Task: estimate the r²SCAN result for Co2NiPt in Cmcm.
Answer: maximum local magnetic moment 2.14 Bohr magnetons, magnetic polarization J 1.27 T, abs((N_↑ − N_↓)/(N_↑ + N_↓)) at E_F 58 % and energetic preference for ferromagnetism over the lowest-lying alternative ordering 102 meV per magnetic atom

Task: estimate the r²SCAN+rVV10 result for monoclinic VCr2CoAs3 in C2/m (remark: the magnetic order is undecided).
Answer: maximum local magnetic moment 2.92 Bohr magnetons, magnetic polarization J 0.24 T, abs((N_↑ − N_↓)/(N_↑ + N_↓)) at E_F 23 % and energetic preference for ferromagnetism over the lowest-lying alternative ordering -80 meV per magnetic atom